DFT-HSE06 predicts that tetragonal ScSbO₄ (space group I4̄m2, No. 119) has a theoretical Eg of 4.66 eV.

r2SCAN+U predicts that Ca4FeO5 (space group C2) has a theoretical Eg of 2.63 eV.

r2SCAN+rVV10 predicts that orthorhombic LiBr·H₂O (space group Cmcm, No. 63) has a theoretical Eg of 5.15 eV.

r2SCAN+U predicts that FeB2O4 (space group I-42d) has a theoretical Eg of 3.22 eV.